DFT results

1. Ga-site-doped InGaZnO₄ (R3m, Ta/(Ta + Ga) = 4 at.%, N_Ta = 4.9×10²⁰ cm⁻³), Ga/Zn layer-ordered crystal, periodic neutral dopants, pristine r2SCAN cell, no SOC: LAK on r²SCAN geometries (remark: the same calculation in HSE06 missed its lab check) calculated change in E_g on adding as many electrons to the undoped host in jellium 0.012 eV, absorption-edge blueshift for the pristine host with as many added electrons and a uniform compensating background 1.133 eV, optical mass m_opt with the donors replaced by host atoms and jellium at the same free-electron count 0.415 m₀, bare plasma energy of the jellium-doped host at the same electron density 1.81 eV
2. 2H-MoS₂ (P63/mmc) substitutionally doped with tantalum to 5.8×10²⁰ cm⁻³ (3.12% of the molybdenum sites), layered bulk, neutral dopants in a periodic supercell, undoped r2SCAN+rVV10 lattice parameters, without SOC: TASK on r²SCAN+rVV10 geometries (remark: the same calculation in HSE06 missed its lab check; the band edge that is followed isn't the host's outermost in this method) calculated E_g(charged) − E_g(neutral) for the undoped host with as many holes in jellium 0.005 eV
3. cubic diamond (Fd-3m) with 0.781% substitution of C by As (dopant density 1.4×10²¹ cm⁻³), periodic neutral impurities, r2SCAN lattice of the undoped host, spin-orbit coupling neglected: LAK on r²SCAN geometries (remark: the same calculation in HSE06 missed its lab check) calculated change in E_g on adding as many electrons to the undoped host in jellium -0.007 eV, optical mass m_opt with the donors replaced by host atoms and jellium at the same free-electron count 0.412 m₀, bare plasma energy of the jellium-doped host at the same electron density 2.15 eV
4. bulk Si (Fd-3m) containing In_Si defects at a site fraction of 0.781% (3.9×10²⁰ cm⁻³), periodic neutral impurities, r2SCAN lattice of the undoped host, spin-orbit coupling neglected: TASK on r²SCAN geometries (remark: the same calculation in HSE06 missed its lab check) calculated E_g(charged) − E_g(neutral) for the undoped host with as many holes in jellium 0.009 eV, Drude effective mass of the pure host with as many valence-band holes on a homogeneous negative background 0.314 m₀, unscreened plasmon energy of the undoped host at matched hole density in a homogeneous neutralizing background 1.30 eV
5. GaP (F-43m) with a substitutional zinc concentration of 1.5×10²¹ cm⁻³ (6.25% of the gallium sublattice), periodic neutral impurities, r2SCAN lattice of the undoped host, spin-orbit coupling neglected: TASK on r²SCAN geometries (remark: the same calculation in HSE06 missed its lab check) calculated E_g(charged) − E_g(neutral) for the undoped host with as many holes in jellium 0.047 eV, Drude effective mass of the pure host with as many valence-band holes on a homogeneous negative background 0.465 m₀, unscreened plasmon energy of the undoped host at matched hole density in a homogeneous neutralizing background 2.14 eV